Computed values

MnTl2K2Cl6 (space group C2/m) by r2SCAN+U+rVV10 → magnitude of the spin contribution to the manganese magnetic moment in the presence of SOC 4.51 Bohr magnetons
Pt5Zn2Al (space group Pbam) by r2SCAN → first-neighbor distance r(Pt–Al) 2.54 Å, first-neighbor distance r(Pt–Zn) 2.64 Å
orthorhombic CuTa2O6 (space group Pmmm) by HSE06 → magnitude of the largest Cu magnetic moment within atomic spheres 0.76 Bohr magnetons
NiCo2AsO6 (space group R3) by r2SCAN+U → first-neighbor distance r(As–O) 1.84 Å, first-neighbor distance r(Co–O) 1.91 Å, first-neighbor distance r(Ni–O) 1.99 Å